First-principles data

[r2SCAN meta-GGA] Ag at the Σ5 (310)[001] symmetric tilt grain boundary in fcc Ir, substituting for Ir, 1.07 solute atoms per nm²: minimum Ag-Ir distance = 2.77 Å, Bader charge on the silver solute = 0.27 e, expansion normal to the boundary relative to the clean boundary = 0.01 Å